Simulation summary

Q: What does DFT (r2SCAN) give for the 11 O atoms (those within 4 Å of the defect) at an O vacancy (charge 0; the missing O was bonded to 1 In and 2 Ga; nearest metals Ga at 1.6 Å, In at 1.7 Å, Ga at 2.5 Å, Zn at 3.0 Å and Ga at 3.5 Å) in InGaZnO₄ in a low-density amorphous state at 5.53 g/cm³ (remark: not checked against measurements; a learned potential made the glass)?
A: The mean initial-state O 1s binding-energy shift (relative to the same atoms without the defect) is -0.03 eV.